First-principles data

LAK on r²SCAN geometries gives a Zn atom (bonded to 4 O; 3.88 Å from the defect) at an O vacancy holding two H (charge 0; as two H on metals; the missing O was bonded to 1 Ga and 2 Zn; nearest metals Ga at 1.8 Å, Zn at 2.0 Å, Zn at 2.8 Å, In at 2.9 Å and Ga at 3.7 Å) in low-density amorphous InGaZnO4 (4.75 g/cm³) (remark: such values missed their lab check; a learned potential made the glass) a zinc-67 quadrupolar coupling C_Q of -18.8 MHz.